crystal & space group & theory & remark & formation energy [eV/atom] \\
\hline
C2NbZr & R3m & PBEsol+SOC & doubtful: it includes the strain energy of another functional's geometry & -0.5 \\
GaAl3P2Sb2 & P-4m2 & DFT (PBEsol) & - & -0.3 \\
Ag4CaZn2 & I4/mmm & DFT (r2SCAN) & - & -0.2 \\
FeHgPt2 & P4/mmm & WC & doubtful: it includes the strain energy of another functional's geometry & -0.2 \\